Simulation summary

[r2SCAN+rVV10 with HSE06 band edges] Fm3̄m hafnium nitride (100) deposited on F4̄3m gallium antimonide (110) (remark: this method failed a lab check: a barrier's change between two metals on one substrate): Schottky barrier to the conduction band = 0.783 eV, Schottky barrier to the valence band = -0.169 eV
[r2SCAN+rVV10 with HSE06 band edges] monolayer InSe on Ti(0001) (remark: the sheet didn't stay whole; this method failed a lab check: a barrier's change between two contacts, against spectra): Schottky barrier to the conduction band = 1.03 eV, Schottky barrier to the valence band = 1.38 eV
[r2SCAN+rVV10 with HSE06 band edges] Fm3̄m palladium(111) deposited on P1̄ In₄Sn₃O₁₂(001) (remark: this method failed a lab check: a barrier's change between two metals on one substrate): Schottky barrier to the conduction band = 0.302 eV, Schottky barrier to the valence band = 2.48 eV
[r2SCAN+rVV10 with HSE06 band edges] antimonene monolayer/Ti₂CCl₂ (remark: this method failed a lab check: a barrier's change between two contacts, against spectra): Schottky barrier to the conduction band = 1.01 eV, Schottky barrier to the valence band = 0.457 eV
[r2SCAN+rVV10 with HSE06 band edges] Fm3̄m titanium carbide (100) deposited on F4̄3m boron nitride (110) (remark: this method failed a lab check: a barrier's change between two metals on one substrate): Schottky barrier to the conduction band = 2.28 eV, Schottky barrier to the valence band = 3.51 eV
[r2SCAN+rVV10 with HSE06 band edges] silver(111) coating on yttrium orthosilicate (001): Schottky barrier to the conduction band = 3.55 eV
[r2SCAN+rVV10 with HSE06 band edges] Pm-3m LuMg(110) on Cmc21 Gd3GaO6(110) (remark: this method failed a lab check: a barrier's change between two metals on one substrate; 4f levels left out): Schottky barrier to the conduction band = 1.04 eV, Schottky barrier to the valence band = 4.29 eV
[r2SCAN+rVV10 with HSE06 band edges] Fm3̄m vanadium nitride (100) deposited on R3̄m KNdTe₂(101̄1) (remark: this method failed a lab check: a barrier's change between two metals on one substrate; 4f levels left out): Schottky barrier to the conduction band = 0.162 eV, Schottky barrier to the valence band = 1.43 eV
[r2SCAN+rVV10 with HSE06 band edges] Im3̄m molybdenum(100) deposited on Fm3̄m lithium hydride (100) (remark: this method failed a lab check: a barrier's change between two metals on one substrate): Schottky barrier to the conduction band = 0.266 eV, Schottky barrier to the valence band = 3.70 eV
[r2SCAN+rVV10 with HSE06 band edges] Fm3̄m silver(110) deposited on I4̄2d magnesium silicon arsenide (101) (remark: this method failed a lab check: a barrier's change between two metals on one substrate): Schottky barrier to the conduction band = 0.797 eV, Schottky barrier to the valence band = 0.960 eV
[r2SCAN+rVV10 with HSE06 band edges] ruthenium aluminide (110) coating on YLF(101): Schottky barrier to the conduction band = 4.02 eV
[r2SCAN+rVV10 with HSE06 band edges] Fm3̄m aluminum(110) deposited on I4̄2d copper aluminum diselenide (110) (remark: this method failed a lab check: a barrier's change between two metals on one substrate): Schottky barrier to the conduction band = 1.37 eV, Schottky barrier to the valence band = 0.941 eV
[r2SCAN+rVV10 with HSE06 band edges] gallium selenide monolayer/iridium oxide (110) (remark: this method failed a lab check: a barrier's change between two contacts, against spectra): Schottky barrier to the conduction band = 2.32 eV, Schottky barrier to the valence band = 0.671 eV
[r2SCAN+rVV10 with HSE06 band edges] Cmcm zirconium disilicide (010) deposited on R3̄m barium hexafluorotitanate (101̄0) (remark: this method failed a lab check: a barrier's change between two metals on one substrate): Schottky barrier to the conduction band = 0.540 eV, Schottky barrier to the valence band = 6.10 eV
[r2SCAN+rVV10 with HSE06 band edges] Fdd2 Y₃Ge₅(010) deposited on P3̄m1 CaCd₂P₂(0001) (remark: this method failed a lab check: a barrier's change between two metals on one substrate): Schottky barrier to the conduction band = 0.774 eV, Schottky barrier to the valence band = 0.845 eV
[r2SCAN+rVV10 with HSE06 band edges] Fm3̄m neodymium monotelluride (100) deposited on Pnma yttrium fluoride (010) (remark: this method failed a lab check: a barrier's change between two metals on one substrate; 4f levels left out): Schottky barrier to the conduction band = 2.34 eV, Schottky barrier to the valence band = 7.97 eV